- orthorhombic NbTaO5 (space group Pmm2): PET-OMat-S (machine-learned potential) atomic volume 14.4 Å³/atom
- monoclinic GeSi7 (space group Cm), at 1 GPa: GFN1-xTB (tight binding) (remark: without LO-TO splitting) ω_max(Γ) 452 cm^-1
- orthorhombic KAsO2 (space group Pbcm), +2% biaxial strain in the (100) plane, other dimensions held: PBE0@PBE calculated band gap 5.88 eV
- trigonal Ga3AsSb2 (space group P3m1): DFT-PBE density of states at the Fermi level 0.034 states/eV per atom
- tetragonal Nb2SrPbO6 (space group P4/mmm): DFT (r2SCAN) atomic volume 13.3 Å³/atom
- tetragonal SnZnPt6 (space group P4/mmm), +2.4% uniaxial strain along [001]: PET-OMat-S (machine-learned potential) strain energy 2.647 meV/atom, uniaxial stress (+ tensile, − compressive) 2.340 GPa
- trigonal GaAl2NP2 (space group P3m1), at 4.5 GPa: DFT-PBE lowest zone-centre optic mode frequency (negative when imaginary) 79.98 cm^-1
- trigonal In4TeSe2S (space group P3m1): PBEsol+D3(BJ) calculated smallest valence-to-conduction band gap at the same k-point 0.184 eV